Crystal	Symmetry	Functional	Density of states within about 0.2 eV of the Fermi level [states/eV per atom]
ReMoTe4	#8	PBE+D3(BJ)	0.430